r2SCAN run on wurtzite aluminum nitride in P6_3mc, C(Al) defect, charge +1, C3v symmetry, local vibrational mode: the only one, mostly of atoms other than the defect's C, in a phonon gap (remark: its lab check passed, but had no case like this) finished: harmonic wavenumber = 601 cm-1, harmonic wavenumber (¹³C in place of ¹²C at the defect's C) = 599 cm-1, harmonic wavenumber (¹⁵N in place of ¹⁴N at an N 1.57 Å from the defect's C) = 597 cm-1
r2SCAN run on diamond cubic Si in Fd-3m, Sn on Si's site next to interstitial N, charge -1, Cs symmetry, local vibrational mode: the 2nd highest of 3 finished: harmonic wavenumber = 761 cm-1, harmonic wavenumber (64-site cell, one k-point) = 748 cm-1, harmonic wavenumber (¹⁵N in place of ¹⁴N at the defect's N) = 742 cm-1, harmonic wavenumber (³⁰Si in place of ²⁸Si at a Si 1.75 Å from the defect's N) = 756 cm-1
r2SCAN run on 4H-SiC in P63mc, C on Si's site next to a vacancy of Si, 4H polytype, charge -1, Cs symmetry, local vibrational mode: the 2nd highest of 3, in a phonon gap (remark: its lab check passed, but had no case like this; the ground state's spin is unsure) finished: harmonic wavenumber = 685 cm-1, harmonic wavenumber (¹³C in place of ¹²C at the defect's C) = 681 cm-1, harmonic wavenumber (¹³C in place of ¹²C at a C 1.68 Å from the defect's C) = 673 cm-1
r2SCAN+rVV10 run on amorphous SiO2 surface model (OH coverage = 4.1 nm⁻²), band of the bend of OH bonded to Hf and Si (mixed with the torsion of OH bonded to Si; the lower in wavenumber of 2 such; one mode per cell) at the reacting site before the step O-H* + (O)2HfCl2* → (O)3HfCl* + HCl (earlier: HfCl4 binds at O-H and loses Cl as HCl, then the grafted group loses Cl as HCl to another O-H), supercell cross-section 1.5 nm² (remark: such values missed their lab check in r2SCAN+rVV10; one small patch, and a learned potential made the glass; less sure, as it couples to atoms that were held) finished: harmonic wavenumber = 513 cm-1, harmonic wavenumber with D in place of H = 384 cm-1
PBEsol at r2SCAN's lattice run on m-hafnia, In(Hf)-S(O) associate, charge +3, at a 4-fold site of O, C1 symmetry, local vibrational mode: the 2nd highest of 2, mainly a stretch of O-S (remark: its lab check passed, but had no case like this; may lie within the host's longitudinal optical band) finished: harmonic wavenumber = 804 cm-1
PBEsol run on hydroxylated MgO(111), with 13.1 bridging OH per nm², band of the symmetric C-H stretch of CH3 bonded to Si (3 modes per cell) at the reacting site after the step O-H* + SiMe3(NMe2) → O-SiMe3* + HNMe2, supercell cross-section 0.9 nm² (remark: such values missed their lab check in r2SCAN+rVV10; the product may have lower forms) finished: harmonic wavenumber (intensity-weighted mean) = 2930 cm-1
PBEsol run on α-Al2O3(0001) (hydroxylated, terminal OH: 5.1 nm⁻², bridging OH: 5.1 nm⁻²), band of the bend of OH bonded to three Al (the lower in wavenumber of 2 such; 7 modes per cell), supercell cross-section 1.4 nm² (remark: such values missed their lab check in r2SCAN+rVV10) finished: harmonic wavenumber (intensity-weighted mean) = 648 cm-1
RPBE at r2SCAN's lattice run on beta-silicon nitride, C(i) defect, charge +3, Cs symmetry, local vibrational mode: the highest of 3 finished: harmonic wavenumber = 1210 cm-1
r2SCAN run on bixbyite In2O3 in Ia-3, N on O's site next to Si on In's site, charge 0, C1 symmetry, further mode above the host's phonon bands: the only one, largest on an O with 3 In as neighbours (remark: the structure may be metastable in r2SCAN) finished: harmonic wavenumber = 690 cm-1
RPBE at r2SCAN's lattice run on zincblende gallium arsenide in F-43m, H(i) defect, charge -1, C3v symmetry, local vibrational mode: the 2nd highest of 2, a bend or wag of H across its bond to Ga, 2-fold degenerate finished: harmonic wavenumber (64-site cell, one k-point) = 736 cm-1
ωB97X-D3(BJ) run on gaseous RuClBr2⁺, triplet, cation of: dibromochlororuthenium (remark: a ground state's spin is unsure) finished: harmonic wavenumber (mode 1 of 6 in ascending order) = 32 cm-1, harmonic wavenumber (mode 2 of 6 in ascending order) = 82 cm-1, harmonic wavenumber (mode 3 of 6 in ascending order) = 101 cm-1, harmonic wavenumber (mode 4 of 6 in ascending order) = 317 cm-1, harmonic wavenumber (mode 5 of 6 in ascending order) = 401 cm-1, harmonic wavenumber (mode 6 of 6 in ascending order) = 509 cm-1